Computed values

In2CS (space group P3m1, trigonal); PET-MAD-S 1.6 (machine-learned potential); elastic stiffness c44: 17.45 GPa; Poisson's ratio (Voigt–Reuss–Hill average): 0.308; longitudinal wave velocity of the polycrystalline aggregate: 4.571 km/s; S-wave velocity of the polycrystalline material: 2.410 km/s; elastic Debye temperature θD: 291.2 K
Sc2GaAlSe6 (space group R3); PET-OMAD-S (machine-learned potential); elastic stiffness c44: 26.58 GPa; maximum zone-centre vibrational frequency of the computational cell: 294.6 cm-1; Poisson's ratio (Voigt–Reuss–Hill average): 0.331; longitudinal wave velocity of the polycrystalline aggregate: 4.678 km/s; S-wave velocity of the polycrystalline material: 2.350 km/s; elastic Debye temperature θD: 279.0 K
Fe2CoNi (space group P4/mmm); EAM (force field); elastic stiffness c44: 116.1 GPa
LuAl3 (space group P63/mmc, hexagonal); MACE-MPA-0 (machine-learned potential); elastic stiffness c44: 52.44 GPa; Poisson's ratio (Voigt–Reuss–Hill average): 0.318; longitudinal wave velocity of the polycrystalline aggregate: 4.531 km/s; S-wave velocity of the polycrystalline material: 2.341 km/s; elastic Debye temperature θD: 294.0 K
ordered HgS0.5Se0.5 (space group P3m1, trigonal); PET-OMAD-S (machine-learned potential); elastic stiffness c44: 11.94 GPa; Poisson's ratio (Voigt–Reuss–Hill average): 0.382; longitudinal wave velocity of the polycrystalline aggregate: 3.020 km/s; S-wave velocity of the polycrystalline material: 1.318 km/s; elastic Debye temperature θD: 147.6 K
Cd8SeS3Te4 (space group P3m1, trigonal); SevenNet-0 (machine-learned potential); elastic stiffness c44: 9.14 GPa; maximum zone-centre vibrational frequency of the computational cell: 230.3 cm-1; alloy formation enthalpy from the P3m1 parent compounds Cd2SeTe and Cd2STe: -0.654 meV/atom; Poisson's ratio (Voigt–Reuss–Hill average): 0.380; longitudinal wave velocity of the polycrystalline aggregate: 3.125 km/s; S-wave velocity of the polycrystalline material: 1.375 km/s
TiSiC2 (space group P3m1); MACE-MPA-0+D3(BJ) (machine-learned potential); elastic stiffness c44: 44.20 GPa
RuNiAl6 (space group P-6m2, hexagonal); PET-OMat-S (machine-learned potential); elastic stiffness c44: 44.31 GPa; Poisson's ratio (Voigt–Reuss–Hill average): 0.338; longitudinal wave velocity of the polycrystalline aggregate: 6.469 km/s; S-wave velocity of the polycrystalline material: 3.200 km/s; elastic Debye temperature θD: 433.1 K